DFT results

Q: What does rSCAN give for hexagonal PdCoMn2 (P-6m2, hexagonal) (remark: not the ground state)?
A: The net spin moment is 2.45 μB/atom.

Q: What does DFT-PBEsol give for rhombohedral TiCrCN (R3m, rhombohedral) ((0001)-plane biaxial strain: +2%) (remark: not the ground state)?
A: The net spin moment is 0.46 μB/atom.

Task: estimate the AM05 result for orthorhombic Co2Al2WTi (C2221, orthorhombic).
Answer: net spin moment 0.00 μB/atom

Q: What does PBE+U give for MgCr2P4O14 (P-1)?
A: The net spin moment is 0.29 μB/atom.

Task: estimate the DFT-PBE result for tetragonal CoLi6O4 (P42/nmc, tetragonal).
Answer: net spin moment 0.27 μB/atom

Task: estimate the DFT-r2SCAN result for triclinic NiCoMn8O10 (P1, triclinic).
Answer: net spin moment 0.25 μB/atom

Q: What does DFT-PBEsol give for cubic AlCoNi (F-43m, cubic) ((001)-plane biaxial strain: -1.5%)?
A: The net spin moment is 0.36 μB/atom.

Task: estimate the PBE+U result for monoclinic lithium gadolinium molybdate (P2/c, monoclinic).
Answer: net spin moment 0.58 μB/atom

Task: estimate the revTPSS result for rhombohedral NiFe3Li4O8 (R-3m, rhombohedral) ((0001)-plane biaxial strain: -3.6%).
Answer: net spin moment 0.31 μB/atom

Q: What does DFT (LDA) give for orthorhombic Cu2TiCo (Pmmm, orthorhombic)?
A: The net spin moment is 0.00 μB/atom.

Q: What does revTPSS give for tetragonal PtCo2Fe3 (P4/mmm, tetragonal)?
A: The net spin moment is 2.05 μB/atom.

Task: estimate the PBE+U result for FeCoGeO4 (Pnma).
Answer: net spin moment 0.00 μB/atom

Task: estimate the DFT-r2SCAN result for monoclinic Sn3CoCsO8 (Cm, monoclinic).
Answer: net spin moment 0.31 μB/atom

Task: estimate the DFT-PBEsol result for tetragonal Co2LaCeSi2 (P4mm, tetragonal) ((001)-plane biaxial strain: +0.5%).
Answer: net spin moment 0.24 μB/atom

Q: What does DFT-PBEsol give for cubic MnGa2Si (Fm-3m, cubic) (remark: not the ground state)?
A: The net spin moment is 0.83 μB/atom.

Task: estimate the DFT (LDA) result for rhombohedral RuH3 (R-3c, rhombohedral) (under 12 GPa).
Answer: net spin moment 0.00 μB/atom

Q: What does DFT (LDA) give for Ba2TaRuO6 (P4/mmm)?
A: The net spin moment is 0.06 μB/atom.

Task: estimate the DFT (LDA) result for Ni (Fm-3m).
Answer: net spin moment 0.59 μB/atom
As measured, it has a saturation moment per atom of 0.6 μB (bulk).

Task: estimate the PBE+U result for orthorhombic SnNiLiO4 (Imma, orthorhombic).
Answer: net spin moment 0.14 μB/atom

Q: What does DFT-r2SCAN give for rhombohedral NiPt2CoFe4 (R3m, rhombohedral)?
A: The net spin moment is 1.92 μB/atom.

Q: What does DFT (LDA) give for ThCr2Si2-type Co2BaAs2?
A: The net spin moment is 0.00 μB/atom.

Q: What does DFT-PBEsol give for orthorhombic NiFe5 (Cmmm, orthorhombic) (+0.5% uniaxial strain parallel to [100])?
A: The net spin moment is 1.92 μB/atom.

Q: What does DFT-PBEsol give for Mn3CuZn4 (Im-3m)?
A: The net spin moment is 0.00 μB/atom.

Task: estimate the DFT-PBE result for monoclinic CrNaP2S7 (C2, monoclinic) ((001) in-plane biaxial strain of +2.4%, no out-of-plane cell relaxation).
Answer: net spin moment 0.27 μB/atom